| crystal | space group | theory | result |
|---|---|---|---|
| SnCuLaS$_3$ | No. 63 | PBEsol | calculated direct band gap 0.22 eV |
| Ca2Eu2Sb2O | I4/mmm | PBE | net spin moment 2.00 Bohr magnetons per atom |